At the r2SCAN level, interstitial iridium diffusion in hafnium (Hf) (P6$_3$/mmc) shows a local magnetic moment on Ir in the most stable configuration of 0 μB, a relaxation volume in the lowest-energy state of 24.1 Å^3 and a minimum Ir-Hf distance in the ground state of 2.49 Å.